the gas-phase dissociative ionization e⁻ + RuBr2(CO)3 → RuBr2(CO)2⁺ + CO + 2 e⁻ by r2SCAN-D4//ωB97X-D3(BJ) (remark: not checked against measurements; a ground state's spin is unsure) -> Eth (thermochemical, 0 K) 10.38 eV
dipolar dissociation (DD) channel e⁻ + TeCl2 → Cl⁻ + [TeCl]⁺ + e⁻ (gas phase) by r2SCAN-D4//ωB97X-D3(BJ) (remark: not checked against measurements) -> Eth (thermochemical, 0 K) 7.77 eV
the gas-phase dissociative ionization e⁻ + WMe5 → WMe4 + CH3⁺ + 2 e⁻ by ωB97M-V//ωB97X-D3(BJ) (remark: not checked against measurements) -> Eth (thermochemical, 0 K) 11.43 eV
the gas-phase dissociative ionization e⁻ + CrS3 → CrS2⁺ (rearranged) + S + 2 e⁻ by PBE0-D3(BJ)//ωB97X-D3(BJ) (remark: not checked against measurements) -> Eth (thermochemical, 0 K) 9.56 eV
the gas-phase dissociative electron attachment e⁻ + SiMe3(OtBu) → SiMe3 + OtBu⁻ by r2SCAN-D4//ωB97X-D3(BJ) (remark: not checked against measurements) -> Eth (thermochemical, 0 K) 3.02 eV
gas-phase dissociative electron attachment e⁻ + SeH(OiPr) → Se(OiPr)⁻ + H by CCSD(T)//ωB97X-D3(BJ) (remark: not checked against measurements) -> Eth (thermochemical, 0 K) 1.09 eV
the gas-phase ion-pair formation e⁻ + BH2(SMe) → BH2⁺ + SMe⁻ + e⁻ by B2GP-PLYP-D3(BJ)//ωB97X-D3(BJ) (remark: not checked against measurements) -> Eth (thermochemical, 0 K) 11.16 eV
gas-phase ion-pair formation e⁻ + CH2CHO → CH2=C=O⁺ + H⁻ + e⁻, parent molecule: vinoxy radical by CCSD(T)//ωB97X-D3(BJ) (remark: not checked against measurements) -> Eth (thermochemical, 0 K) 10.35 eV